Simulation summary

Formula & Symmetry & System & Method & Remark & Result \\
\hline
HfTiO$_4$ & C2/m, no. 12 & +4.5% (001) biaxial strain, out-of-plane dimension fixed & PBEsol & - & mean distance to the nearest neighbour 1.954 Å; shortest distance from Ti to its first shell of neighbours 1.746 Å; longest distance from Ti to its first shell of neighbours 2.096 Å \\
Ba2CuSe3 & P-6 & - & LDA & - & density of states within about 0.2 eV of the Fermi level 0.992 states/eV per atom; largest spin moment on one atom 0.000 μB \\
CSi$_2$N$_4$ & P2$_1$/m, no. 11 & uniaxial [010] strain of -1% & GFN1-xTB (tight binding) & - & computed smallest direct gap 3.955 eV \\
Pb$_2$ZrTiO$_6$ & I4/m, no. 87 & +3% (001) biaxial strain, out-of-plane dimension fixed & PBEsol & doubtful & mean electron effective mass 0.82 electron masses \\